DFT results

[r²SCAN + spin-orbit coupling] K-Pt compound K2Pt in Fm-3m, free carriers (electrons) (remark: The undoped crystal's own electrons and holes change the coefficient by 10 μV/K or more up to 10¹⁸ per cm³ at 900 K, and the second set's often at heavier doping and lower temperature too. Those values hang on the gap, and on giving electrons and holes the same relaxation time. HSE06 gives these bands a gap of 1.79 eV): Seebeck coefficient at 600 K (doping 1e+18 per cm³) = -619 μV/K, Seebeck coefficient at 600 K (doping 1e+19 per cm³) = -421 μV/K, Seebeck coefficient at 600 K (doping 1e+20 per cm³) = -230 μV/K, Seebeck coefficient at 600 K (doping 1e+21 per cm³) = -86 μV/K